First-principles data

[DFT (PBEsol)] germanium diselenide (GeSe2) in I-42d: static dielectric constant ε_0 = 11.9
[OFR2] fcc calcium, +3% uniaxial strain along [111]: electronic DOS in a window of about ±0.2 eV centered on the Fermi energy = 1.202 states/eV per atom, mean carrier speed at the Fermi energy = 4.307 10⁵ m/s, direction-averaged ω_p = 4.614 eV, in-plane Drude plasma frequency = 4.686 eV, Drude plasma frequency for light polarized along c = 4.466 eV, bulk resistivity × MFP, directional mean = 12.19 10⁻¹⁶ Ω m²
[rev-vdW-DF2] 2H-tungsten diselenide in P63/mmc, +4.5% shear strain between [1-100] and [11-20]: lowest ω_opt(Γ) (< 0 if imaginary) = 15.48 cm^-1
[DFT (r2SCAN)] Sc4Au3Cd in R-3m, at 3 GPa: cell parameter a = 4.780 Å, c-axis length = 23.51 Å, crystallographic density D_x = 9.460 g/cc, average distance from each atom to its closest neighbor = 2.864 Å, average Cd-site bond length (14 nearest neighbors) = 3.106 Å